Simulation summary

| crystal | case | functional | remark | result |
|---|---|---|---|---|
| α-cristobalite SiO2(101) surface with a single-silanol density of 4.9 nm⁻² | reaction O-H* + Co(acac)3 → O-Co(acac)2* + Hacac (first ligand exchange), 1.63 nm² cell | r2SCAN+rVV10 | not checked against measurements | E_ads of the unreacted molecule (negative = bound) -1.44 eV; reaction energy after desorption of the gaseous product, relative to the separated reactants 0.40 eV; E_rxn with the gaseous product still adsorbed, relative to the separated reactants -1.11 eV; desorption energy of the gas-phase product 1.51 eV |
| adsorbate-free Ge(001)-(2×1) | reaction GeH3SiH3(g) → GeH3* + SiH3* (dissociative adsorption; the two halves go to facing atoms of two dimer rows) at whichever two nearby dimer atoms give the lowest path (bare Ge and bare Ge), 2.56 nm² cell | r2SCAN+rVV10 | not checked against measurements | E_ads of the unreacted molecule (negative = bound) -0.61 eV; ΔE_rxn from the separated reactants to the product -1.55 eV; energy change from the separated reactants to the product, at the best site located -1.96 eV |
| InF3(01-12) | ligand transfer F* + GaCl3 → Cl* + GaFCl2, which hands Cl to a top In atom (originally bonded to 6 F), 1.17 nm² cell | ωB97M-V//r2SCAN+rVV10 | not checked against measurements | adsorption energy E_ads prior to reaction, with negative values for exothermic adsorption -1.71 eV; ΔEr from isolated reactants to desorbed products 0.03 eV; energy change from the separated reactants to the products as adsorbed, desorption not included -1.11 eV; desorption energy of the volatile product 1.14 eV |
| adsorbate-free Si(001)-(2×1) | reaction GeH3Cl(g) → GeH3* + Cl* (dissociative adsorption; the two halves go to facing atoms of two dimer rows) at whichever two nearby dimer atoms give the lowest path (bare Si and bare Si), 2.36 nm² cell | RPBE//r2SCAN+rVV10 | not checked against measurements | E_ads of the unreacted molecule (negative = bound) 0.08 eV |
| amorphous GaF3 | ligand transfer F* + SiHCl(CH3)2 → Cl* + SiHF(CH3)2, which hands Cl to a top Ga atom (originally bonded to 5 F), 1.39 nm² cell | HSE06-D3(BJ)//r2SCAN+rVV10 | not checked against measurements; one site of one small amorphous model | adsorption energy E_ads prior to reaction, with negative values for exothermic adsorption -0.55 eV; ΔEr from isolated reactants to desorbed products -0.75 eV; energy change from the separated reactants to the products as adsorbed, desorption not included -1.24 eV; desorption energy of the volatile product 0.49 eV |
| β-Si3N4(0001) with 6.0 NH2 and 6.0 NH per nm² | etch step (*N)2(*NH)SiH + HF(g) → (*N)2SiHF···*NH2 (HF adding across the Si-N back bond (to *NH)), 1.50 nm² cell | HSE06-D3(BJ)//r2SCAN+rVV10 with a CCSD(T) cluster correction | not checked against measurements | adsorption energy ΔE_ads of the unreacted species (more negative = more strongly bound) -0.72 eV |
| amorphous InGaZnO4 with 6.9 OH per nm² | reaction O-H* + ZnMe2 → O-ZnMe* + CH4 (first ligand exchange), 1.16 nm² cell | rev-vdW-DF2//r2SCAN+rVV10 | not checked against measurements; one patch of a glass that a learned potential made | binding energy of the reactant to the surface (negative if bound) -0.73 eV; ΔE from infinitely separated reactants to infinitely separated products -1.16 eV; overall reaction energy at the most favourable site found (isolated reactants → isolated products) -1.34 eV; net energy change for adsorption plus surface reaction, starting from separated reactants and excluding product desorption -1.35 eV; E_des of the gas-phase product 0.19 eV |
| bare bixbyite Y2O3(111) | etch step *Y + *OH + HBr(g) → *Y-Br + H2O(g) (HBr turning OH into H2O; once the site has reacted with 1 HBr), 1.94 nm² cell | rev-vdW-DF2//r2SCAN+rVV10 | not checked against measurements | adsorption energy ΔE_ads of the unreacted species (more negative = more strongly bound) -0.31 eV; relative energy of the separated products (separated reactants = 0) -0.32 eV; energy of reaction from infinitely separated reactants to surface-bound products prior to desorption -0.87 eV; desorption energy E_des of the volatile product 0.55 eV |
| Si0.5Ge0.5(100) (2×1) reconstruction with one Cl on each atom of the dimers | etch step H(g) → H (on its neighbour Si), with the surface's Si-Si parted (the first reaction of H• near the Si-Si back bond of (*GeCl)(*Si)2SiCl), near the site: one Si atom starts bonded to Si at 2.36, Si at 2.36, Si at 2.39, Ge at 2.41 Å, 1.22 nm² cell | HSE06-D3(BJ)//r2SCAN+rVV10 | not checked against measurements; one random arrangement of the alloy | adsorption energy E_ads prior to reaction, with negative values for exothermic adsorption -0.02 eV; ΔE from the separated reactants to the product -0.95 eV |
| adsorbate-free Al0.5Ga0.5N(10-10) | reaction Ga(CH3)3(g) → Ga(CH3)2* + CH3* (dissociative adsorption; Ga(CH3)2 goes to the N atom and CH3 to the Ga atom) at two bonded surface atoms (bare Ga and bare N), 1.27 nm² cell | HSE06-D3(BJ)//r2SCAN+rVV10 | not checked against measurements; one random arrangement of the alloy | E_ads of the unreacted molecule (negative = bound) -2.19 eV; ΔE_rxn from the separated reactants to the product -2.87 eV |
| hydroxylated (0001) surface of wurtzite-type ZnO, bearing 5.6 bridging OH groups per square nanometre | reaction O-GaCl2* + H2O → O-GaCl(OH)* + HCl (co-reactant's ligand exchange; following O-H* + GaCl3 → O-GaCl2* + HCl; the grafted Ga is bonded to one O and one OH of the surface), 1.08 nm² cell | HSE06-D3(BJ)//r2SCAN+rVV10 | not checked against measurements; the polar slab has an unscreened field; the reference surface relaxed to a lower form | E_ads of the unreacted molecule (negative = bound) -1.18 eV; reaction energy after desorption of the gaseous product, relative to the separated reactants 2.00 eV; reaction energy from separated reactants to separated products, best site found 0.63 eV |
| bare (100) facet of MgO | ligand transfer O* + CF4 → O-CF3* + F*, which hands F to a top Mg atom (originally bonded to 5 O), 1.41 nm² cell | HSE06-D3(BJ)//r2SCAN+rVV10 | not checked against measurements | adsorption energy E_ads prior to reaction, with negative values for exothermic adsorption -0.23 eV; ΔE from the separated reactants to the product -0.52 eV |
| 4H-SiC(0001) surface with each topmost Si atom terminated by one H atom | etch step (*C)3Si• + NF3(g) → (*C)3SiF + NF2(g) (the dangling bond taking F from NF3), 0.98 nm² cell | HSE06-D3(BJ)//r2SCAN+rVV10 with a CCSD(T) cluster correction | not checked against measurements; on the hexagonally stacked one of this polytype's two terraces | adsorption energy ΔE_ads of the unreacted species (more negative = more strongly bound) -0.12 eV; relative energy of the separated products (separated reactants = 0) -4.28 eV; energy of reaction from infinitely separated reactants to surface-bound products prior to desorption -4.38 eV; desorption energy E_des of the volatile product 0.10 eV |
| adsorbate-free InN(11-20) | reaction H2O(g) → OH* + H* (dissociative adsorption; OH goes to the In atom and H to the N atom) at two bonded surface atoms (bare In and bare N), 1.40 nm² cell | HSE06-D3(BJ)//r2SCAN+rVV10 | not checked against measurements | E_ads of the unreacted molecule (negative = bound) -1.36 eV; ΔE_rxn from the separated reactants to the product -1.60 eV |
| hydroxylated m-HfO2(-111) (2.3 terminal OH nm⁻², 2.3 bridging OH nm⁻²) | reaction O-H* + V(NMe2)4 → O-V(NMe2)3* + HNMe2 (first ligand exchange), 1.31 nm² cell | r2SCAN+rVV10 | not checked against measurements | E_ads of the unreacted molecule (negative = bound) -1.48 eV; reaction energy after desorption of the gaseous product, relative to the separated reactants -1.49 eV; reaction energy from separated reactants to separated products, best site found -2.66 eV; E_rxn with the gaseous product still adsorbed, relative to the separated reactants -2.14 eV; desorption energy of the gas-phase product 0.65 eV |
| ScF3(100) (5-fold-coordinated site) | ligand transfer F* + SiBr4 → Br* + SiFBr3, which hands Br to a top Sc atom (originally bonded to 5 F), 1.62 nm² cell | r2SCAN+rVV10 | not checked against measurements | adsorption energy E_ads prior to reaction, with negative values for exothermic adsorption -0.75 eV; ΔEr from isolated reactants to desorbed products -0.58 eV; energy change from the separated reactants to the products as adsorbed, desorption not included -0.99 eV; desorption energy of the volatile product 0.41 eV |
| bare In0.5Ga0.5As(110) | etch step CH3F(g) → CH3 (on 1 As) + F (on 1 Ga) (CH3F breaking its C-F bond), 1.46 nm² cell | RPBE//r2SCAN+rVV10 | not checked against measurements; the alloy is an ordered stand-in | adsorption energy ΔE_ads of the unreacted species (more negative = more strongly bound) 0.00 eV; reaction energy ΔEr (product relative to isolated reactants) -0.91 eV |
| hydroxylated hexagonal La2O3(0001), with 10.0 OH per nm² | etch step *La + *OH + HF(g) → *La-F + H2O(g) (HF turning OH into H2O), 1.20 nm² cell | r2SCAN+rVV10 | not checked against measurements; the surface has many forms, and lower ones may exist; the surface is metastable, as it has a lower form | adsorption energy ΔE_ads of the unreacted species (more negative = more strongly bound) -1.10 eV; relative energy of the separated products (separated reactants = 0) -0.74 eV; ΔE_rxn (separated reactants → separated products, best site found) -0.90 eV; energy of reaction from infinitely separated reactants to surface-bound products prior to desorption -1.43 eV |
| C(100)-(2×1):H diamond, singly H-terminated dimer atoms | etch step H2O2(g) → H2O (near the surface, with no covalent bond to it) + O (on a further C and a further H), with the surface's C-H parted (the first reaction of H2O2 near the C-C dimer bond of (*C)2(*CH)CH), 1.01 nm² cell | ωB97M-V//r2SCAN+rVV10 | not checked against measurements | adsorption energy E_ads prior to reaction, with negative values for exothermic adsorption -0.19 eV; ΔE from the separated reactants to the product -3.21 eV |
| LiF(100) | ligand transfer F* + ZrCl4 → Cl* + ZrFCl3, which hands Cl to a top Li atom (originally bonded to 5 F), 1.18 nm² cell | RPBE//r2SCAN+rVV10 | not checked against measurements | adsorption energy E_ads prior to reaction, with negative values for exothermic adsorption 0.04 eV; ΔEr from isolated reactants to desorbed products 0.21 eV |
| β-ZrF4(100) | ligand transfer F* + B(CH3)3 → CH3* + BF(CH3)2, which hands CH3 to a top Zr atom (originally bonded to 6 F), 1.54 nm² cell | HSE06-D3(BJ)//r2SCAN+rVV10 | not checked against measurements | adsorption energy E_ads prior to reaction, with negative values for exothermic adsorption -0.31 eV; ΔEr from isolated reactants to desorbed products 0.71 eV; energy change from the separated reactants to the products as adsorbed, desorption not included -0.02 eV; desorption energy of the volatile product 0.74 eV |
| hydroxylated anatase TiO2(001), OH_t density = 4.7 nm⁻² (t = terminal) | reaction OH* + phenol → OPh* + H2O (surface group's replacement), 1.28 nm² cell | rev-vdW-DF2//r2SCAN+rVV10 | not checked against measurements | E_ads of the unreacted molecule (negative = bound) -0.81 eV; reaction energy after desorption of the gaseous product, relative to the separated reactants -0.19 eV; E_rxn with the gaseous product still adsorbed, relative to the separated reactants -0.39 eV; desorption energy of the gas-phase product 0.19 eV |
| otherwise clean AlN(10-10) | reaction SiH2Cl2(g) + NH2* → NH(SiH2Cl)* + HCl(g) (exchange with a surface group; the two bonds swap partners) at a surface Al atom, a neighbouring N bears H, 1.23 nm² cell | RPBE//r2SCAN+rVV10 | not checked against measurements; the reference surface relaxed to a lower form; the surface rearranged as it relaxed | binding energy of the reactant to the surface (negative if bound) -2.02 eV; ΔE from infinitely separated reactants to infinitely separated products 0.45 eV |
| bare Ti(0001) surface | reaction AlMe3 → AlMe2* + Me* (dissociative adsorption), 1.19 nm² cell | RPBE//r2SCAN+rVV10 | not checked against measurements; its electronic state is in doubt; r2SCAN+rVV10's magnetism here may be an artefact | E_ads of the unreacted molecule (negative = bound) -1.02 eV; energy change from the separated reactants to the product, at the best site located -1.71 eV |